Computed values

When a neutral lead monovacancy (site 6 of 7) in Pb7S4Se3 [Cm, #8] (supercell of 42 atoms) is calculated with HSE06, the calculated largest spacing between adjacent energy levels near the Fermi level is 0.840 eV and the calculated E_gap (HOMO-LUMO) is 0.000 eV. When the (100) surface of Y3ZnN [Cmcm] (5.3 Å film) is calculated with r2SCAN, the surface formation energy is 1.3 J/m2. When a silver substitutional on antimony (site 2 of 2) in hexagonal GeSb4Te7 (sublattice concentration 1/12) is calculated with r²SCAN+rVV10, the a is 4.231 Å, the unit-cell edge length c is 23.98 Å, the doped-site bond distance d_avg, averaged over the 6 nearest neighbours is 3.013 Å and the per-atom volume change ΔV/V_0 is -2.119 %. When a neutral native rubidium interstitial in RbAgSiF6 [P312, #149] (supercell of 27 atoms) is calculated with r2SCAN, the maximum atomic displacement in the host lattice is 1.161 Å.